| formula | symmetry | method | remark | density of states within about 0.2 eV of the Fermi level [states/eV per atom] |
|---|---|---|---|---|
| Ge2Sn | Imm2, No. 44 | SCAN | doubtful | 0.034 |